Calculated properties

At the hybrid DFT (HSE06) level, an O vacancy near the interface of orthorhombic Hf0.5Zr0.5O2(100) on amorphous SiO2 (1.8 Å into the orthorhombic Hf0.5Zr0.5O2 from interface 1, at a site bonded to 2 Hf + 1 Zr) (remark: one site in one model; this method missed its lab check) shows an isotropic 91Zr hyperfine splitting constant of the atom bearing the most spin density, in the +1 charge state of -50.6 MHz.